Compound & System & Functional & Shortest bond length between an Zr atom of the adsorbate and an P atom of the surface [Å] & Largest Zr-Cl bond length change, adsorbed minus free molecule [Å] \\
\hline
adsorption of ZrCl$_{4}$ on InP(100)-(2×2) with P–P dimers, each bonded to one H & undissociated, 0.72 molecules/nm² & r²SCAN+rVV10 & 2.68 & 0.149 \\